[PBEsol ΔSCF on r2SCAN+rVV10 geometries] bare Ir(111), N atom (bonded to C and W) of intact adsorbed W(NtBu)2(NMe2)2, coverage 0.63 per nm² (remark: not checked against measurements; a charge-transfer final state, so the main line may lie higher): core-level N 1s binding-energy shift (relative to N bonded to C and W in gaseous W(NtBu)2(NMe2)2, after adding the adsorbate-free surface's work function) = 0.27 eV
[ωB97X-D3(BJ)] pre-reactive complex for the protonolysis reaction Ti(CH3O)2Cl2 + CH3OH → Ti(CH3O)3Cl + HCl in the gas phase, singlet: entropy at 298 K and 1 bar relative to the separated reactants = -170.8 J/(mol K), total Hirshfeld charge on the first reactant's atoms = -0.20 e
[RPBE//rev-vdW-DF2] Rh(100) surface with a cyclopentadienyl adlayer, 1.82 nm² cell (remark: not checked against measurements; a forced packing, past saturation): mean formation energy per adsorbate (3.9 per nm², against CH4(g) and H2(g)) = 6.29 eV
[r²SCAN] L1₂ Al3Sc Σ3 (112)[1-10] symmetric tilt grain boundary with W replacing Sc, 0.61 solute atoms per nm² (remark: not checked against measurements): segregation energy from the same sort of site in bulk Al3Sc (negative if bound) (most stable site) = -1.23 eV
[rev-vdW-DF2] adlayer of cod on Al/Cu-terminated θ-CuAl2(101), 1.88 nm² cell, cod: 1,5-cyclooctadiene (remark: not checked against measurements; lies above a mixture of thinner and denser layers in rev-vdW-DF2): mean adsorption energy per adsorbate (negative if bound) (1.1 per nm²) = -0.64 eV, mean adsorption energy per adsorbate (negative if bound) (2.7 per nm²) = -0.63 eV
[ωB97M-V//ωB97X-D3(BJ)] gas-phase proton-transfer reaction Si(CH3)3(OH) + H2O → Si(CH3)2(OH)2 + CH4: reaction enthalpy at 298 K = -116.1 kJ/mol, Gibbs energy of reaction at 100 °C and 1 bar = -110.7 kJ/mol, Gibbs energy of reaction at 200 °C and 1 bar = -109.1 kJ/mol, Gibbs energy of reaction at 300 °C and 1 bar = -107.4 kJ/mol, Gibbs energy of reaction at 400 °C and 1 bar = -105.7 kJ/mol
[HSE06 ΔSCF on r2SCAN geometries] BN (F-43m), Si on B's site next to a vacancy of B, charge -2, atom: Si with 4 N at 1.61 to 1.74 Å, part of the defect (remark: such values missed their lab check; the frozen core may make Si's shifts 10 to 20% too large): core-level Si 2p binding-energy shift (relative to Si on B's site at charge +1) = -2.42 eV
[RPBE//rev-vdW-DF2] CH4 on Al-terminated Al3Ti(110) with a preadsorbed CH3 density of 8.6 × 10¹⁴ cm⁻², 1.4 nm² cell (remark: the same calculation in rev-vdW-DF2 missed its lab check on clean surfaces; the surface itself rearranges; the layer rearranges into a lower form than its reference; an adsorbed state may be short-lived; the layer has a lower arrangement that the search missed; the layer is metastable): adsorption energy (negative if bound) = 0.05 eV, change in adsorption energy from the clean surface (positive if weaker) = 0.01 eV
[GGA-PBEsol] Hf0.5Zr0.5O2 in the polar orthorhombic Pca2_1 phase, (011) film at -2% biaxial strain, one quasi-random Hf16Zr16O64 cell, uniform polarization reversal with the polar and spacer layers swapping roles (remark: the same calculation in r2SCAN+rVV10 missed its lab check; real films switch at far lower fields): intrinsic coercive field from the path's steepest slope (forward) = 12.3 MV/cm, intrinsic coercive field from the path's steepest slope (backward) = 12.3 MV/cm
[r²SCAN] bixbyite indium oxide, complex formed by a vacant indium site and a nitrogen-on-oxygen substitution (Vac_In–N_O), on the In site with 6 O neighbours at a mean 2.19 Å, net spin 1 μB at charge +3 and 0 μB at charge +2 (remark: it has rearranged away from the named sites; one charge is never the lowest (negative U); the same atoms are lower as another defect; one charge would lose its carrier to a band; the host also self-traps holes; such energies were too low in their lab check): vertical photoionization energy (hole release from charge +3) = 0.33 eV
[HSE06] hafnium oxide (Pca21), titanium-on-hafnium substitution (Ti_Hf), charge -2, spin 1, about C1 symmetry, nucleus: Hf with 7 O at 2.06 to 2.28 Å, 3.51 Å from the atom with the most spin (remark: hardly checked against measurements for such a metal; the electron may be partly the host's own; the isotropic part lacks core polarization): isotropic ¹⁷⁷Hf hyperfine coupling a = 2.80 MHz, axial ¹⁷⁷Hf hyperfine coupling b (A∥ = a + 2b) = 0.13 MHz
[harmonic transition-state theory on r2SCAN+rVV10//rev-vdW-DF2] the reaction Co(tmeda)Cl2* → Co(CH3N(CH2)CH2CH2N(CH3)CH3)Cl2* + H* on Co/Si-terminated CoSi(100) precovered with 14.1 Si per nm², 1.56 nm² cell, tmeda: tetramethylethylenediamine (remark: the same calculation in rev-vdW-DF2 missed its lab check on clean surfaces' barriers; the surface itself rearranges; the energy of spin polarization is rev-vdW-DF2's; the slab's lower magnetic state isn't used; may be too fast, as any rise to the separated fragments isn't counted): log10 of the reaction probability per collision from the gas (300 °C) = -8.0
[RPBE//r2SCAN+rVV10] Cl adsorbed on clean Pd(100), coverage 6.6 nm⁻², reaction HCl(g) → Cl(surface) + 1/2 H2(g), 1.21 nm² cell (remark: r2SCAN+rVV10 missed its lab check; its electronic state is in doubt; r2SCAN+rVV10's magnetism here may be an artefact): mean reaction energy (from zero up to this coverage) = -0.29 eV
[r²SCAN] a-GaZnO (Ga:Zn = 5:1), Ga atom (bonded to 4 O; 3.25 Å from the defect) at interstitial H (charge -1; as a hydroxyl; nearest metals Ga at 2.5 Å, Zn at 2.6 Å, Ga at 2.7 Å, Zn at 2.8 Å and Ga at 3.0 Å) (remark: such values missed their lab check; a learned potential made the glass; metals trap two of the electrons): quadrupole coupling C_Q of ⁷¹Ga = 12.7 MHz, field-gradient asymmetry η = 0.61
[r2SCAN+rVV10] MoO2Cl2(ads) on clean Ru(10-10), coverage 1.09 per nm², intact (remark: at best metastable, as a reacted form is lower in r2SCAN+rVV10): net Bader charge on the adsorbate = -1.46 e, work function change on adsorption = 0.16 eV
[GGA-PBEsol] C diffusion along the coincidence interface of W(001) with TiN(001), matched at 8:9 surface cells, rotated by 45°, TiN strained by -0.2% and -0.2% (remark: the same calculation in r2SCAN missed its lab check; an idealized interface): activation energy including any defect formation (along [010]) = 1.66 eV, activation energy including any defect formation (along [-100]) = 1.66 eV, activation energy in the easiest direction minus the bulk's = 0.09 eV, activation energy in the easiest direction minus the bulk's, plus the segregation energy = -2.45 eV
[DD-r2SCAN] quartz (silica) (P3221), complex formed by a fluorine interstitial defect and a zirconium-on-silicon substitution (F_i–Zr_Si), in its lowest form at each charge (remark: not checked against measurements): relaxation volume (charge -1, Fermi level at the valence band top) = 46.6 Å³, relaxation volume (charge -1, Fermi level at the conduction band bottom) = 25.9 Å³, slope of the formation energy with tensile biaxial strain in the (001) plane (charge -1, Fermi level at the valence band top) = -247 meV/%, slope of the formation energy with tensile strain under uniaxial stress along [100] (charge -1, Fermi level at the valence band top, minimum over orientations) = -154 meV/%, slope of the formation energy with tensile strain under uniaxial stress along [100] (charge -1, Fermi level at the valence band top, maximum over orientations) = -61 meV/%
[r2SCAN-D4//ωB97X-D3(BJ)] ligand redistribution SnCl2(g) + SiF4(g) → SnClF(g) + SiClF3(g) (remark: not checked against measurements): reaction enthalpy at 298 K = 74.9 kJ/mol
[LDA] an NbOI2-type monolayer of HfOCl2, in a form with no polar shift, on its own relaxed lattice (remark: not checked against measurements; it has no polar well): energy relative to the polar form = 0.0 meV per 8-atom cell
[r²SCAN] amorphous In-Ga-Zn oxide (In:Ga:Zn = 1:2:1), H atom (neighbours Ga at 1.58 Å (which has 4 O), Ga at 2.20 Å (4 O); nearest O at 2.39 and 2.66 Å) at an O vacancy with one H 3.5 Å away (charge -1; as H on metal; the missing O was bonded to 1 In and 2 Ga; the metals nearest to the vacant site are In at 1.5 Å, Ga at 1.7 Å, In at 2.6 Å, Ga at 2.9 Å and Ga at 3.2 Å) (remark: such values missed their lab check, which had only other elements; a learned potential made the glass; metals trap two of the electrons, and in HSE06 such forms are almost never as stable as charge +1): quadrupole coupling C_Q of ²H = 0.078 MHz, field-gradient asymmetry η = 0.05
[optB86b-vdW on r2SCAN geometries] rhodium silicide (Pnma), dissolved Li, rich limits set by the pure elements or spontaneous vacancies, ignoring other compounds (remark: the same calculation in r2SCAN missed its lab check): equilibrium activation energy of diffusion by Si vacancies, from its most stable site (Rh-rich) = 2.02 eV, equilibrium activation energy of diffusion by Si vacancies, from its most stable site (Si-rich) = 5.24 eV
[r2SCAN+rVV10 on rev-vdW-DF2 geometries] bare tetragonal SrTiO3(001), TiO2-ended, ordered monolayer of the amine C4H11N (R-NH2 → RNH2*, R = butyl) (remark: not checked against measurements; a small difference, which magnifies errors): reaction energy per added molecule (on going from 3.30 to 4.95 per nm², negative if favourable) = -1.1 eV
[PBE0-D3(BJ)//ωB97X-D3(BJ)] ligand redistribution RuH(O)F3(g) + SiH4(g) → RuH2(O)F2(g) + SiH3F(g) (remark: not checked against measurements; a species has a lower, rearranged form): reaction enthalpy at 298 K = -155.6 kJ/mol
[HSE06-D3(BJ)//r2SCAN+rVV10] CuCl(110) facet, reaction Cu* + Cl* + CF3COOH(g) → Cu vacancy + Cu(CF3COO)(g) + HCl(g) at a top Cu atom (originally bonded to 3 Cl), 1.60 nm² cell (remark: r2SCAN+rVV10 missed its lab check on which materials etch; the whole slab distorted, so it may not be the real surface): overall reaction energy per atom removed = 3.57 eV
[B2GP-PLYP-D3(BJ)//ωB97X-D3(BJ)] the gas-phase dissociative ionization e⁻ + BMe3(PMe3) → BMe2(PMe3)⁺ + CH3 + 2 e⁻ (remark: not checked against measurements): thermochemical threshold energy at 0 K = 8.26 eV
[r2SCAN on HSE06 geometries] zinc-blende silicon carbide, iron-on-silicon substitution (Fe_Si), 3C polytype, charge +1, spin 1/2, about D2d symmetry, nucleus: Fe with 4 C at 1.89 to 1.90 Å, part of the defect and with the most spin (remark: transition-metal guests' couplings missed their lab check; the ground state is unsure; may be spin-contaminated; the orbital term is left out, and may be large): isotropic ⁵⁷Fe hyperfine coupling a = -2.42 MHz, axial ⁵⁷Fe hyperfine coupling b (A∥ = a + 2b) = 17.8 MHz
[LAK on r2SCAN geometries] Ge-doped ZnO (P63mc, 2.08% of Zn sites substituted, 8.8×10²⁰ cm⁻³), periodic array of neutral dopants, at the undoped r2SCAN lattice, site symmetry 3m, no spin-orbit coupling (remark: not checked against measurements; the Fermi level is uncertain): Fermi level above the conduction band edge = 1.437 eV
[HSE06] orthorhombic yttrium fluoride, bromine-on-fluorine substitution (Br_F), on the 4c site with 3 Y + 8 F neighbours at a mean 2.63 Å: distance from the Br atom to its nearest neighbour, Y (charge 0) = 2.61 Å, displacement of the Br atom from the lattice site (charge 0) = 0.14 Å, distance from the Br atom to its nearest neighbour, Y (charge -2) = 2.66 Å, displacement of the Br atom from the lattice site (charge -2) = 0.28 Å, distance from the Br atom to its nearest neighbour, Y (charge -3) = 2.67 Å, displacement of the Br atom from the lattice site (charge -3) = 0.31 Å
[r2SCAN-D4//ωB97X-D3(BJ)] gas-phase ion-pair formation e⁻ + MnCp(CO)2(PF3) → MnCp(CO)2⁺ + PF3⁻ + e⁻ (remark: not checked against measurements; the double hybrid and the other functionals disagree; a ground state's spin is unsure): thermochemical threshold energy at 0 K = 9.57 eV
[r2SCAN+rVV10] wurtzite AlN with Be on 16.7% of the cation sites and Zr on 16.7% of the cation sites, stress-free, one quasi-random Al32Be8Zr8N48 cell, uniform polarization reversal through the layered hexagonal structure: mean travel of the anions relative to the cations = 1.077 Å, effective charge of an anion over its travel = -2.93 e
[PBEsol ΔSCF on r2SCAN+rVV10 geometries] adsorbate-free Si(100) with buckled Si-Si dimers in a p(2×2) arrangement, C atom (in C12H29N3Ta; bonded to 3 H and C; 1.6 Å above the adsorbate-free surface's top heavy atom; one of 2 alike) of reacted Ta(NtBu)(NEt2)3 (split into C12H29N3Ta (on Si) and C4H10N (on Si)), coverage 0.42 per nm² (remark: not checked against measurements; other products may be lower): core-level C 1s binding-energy shift (relative to C bonded to 3 H and C in gaseous Ta(NtBu)(NEt2)3, C-C 1.53 Å) = -0.23 eV
[HSE06 ΔSCF on r2SCAN+rVV10 geometries] hydroxylated monoclinic ZrO2(001), with 7.5 bridging OH per nm², C atom (in C4H10AlO; bonded to H, O and 2 C) of the adsorbed product of the step O-H* + AlMe2(OiPr) → O-AlMe(OiPr)* + CH4, coverage 0.93 per nm² (remark: not checked against measurements; the product may have lower forms): core-level C 1s binding-energy shift (relative to C bonded to H, O and 2 C in gaseous AlMe2(OiPr)) = -0.89 eV